DFT results

| crystal | symmetry | system | method | result |
|---|---|---|---|---|
| L12 ZrRh3 | Pm-3m | (111) surface, ending in ZrRh3 over ZrRh3 | r2SCAN | work function φ 4.44 eV |
| monoclinic Sc2O2(SeO3) | No. 14 | neutral V_Se, Se-rich growth conditions | r2SCAN | formation energy 5.43 eV |